{"formula": "MoSi2 (C11b), (114)[1-10] symmetric tilt GB, W on Mo site", "case": "substituting on the most open Mo site, one solute atom per 0.81 nm²", "xc": "r2SCAN", "remark": "not checked against measurements", "solute segregation energy, referenced to a substitutional site in bulk MoSi2 (negative values favour segregation) [eV]": 0.08}